SevenNet-0 (machine-learned potential) predicts that a neutral B-on-Pt antisite (6-fold site) in BaLaPt8B2 (P6/mmm) (36-atom cell, from the pure elements) has an energy of formation of 1.2 eV.